Calculated properties

Within DFT-r2SCAN, vacant N site near the boundary between HfO$_2$ and GaN(0001) (1.5 Å into the GaN from interface 1, the Ga face, (0001), of GaN against HfO2, at a site bonded to 4 Ga, Fermi level at the VBM of GaN, against N2 molecules) (remark: one site in one model; the defect moves or rebonds away from this site; includes a wider rearrangement of the stack; not checked against measurements) is found to have a formation energy for a defect charge of +2 of -1.05 eV and a formation energy for a defect charge of +1 of -0.10 eV.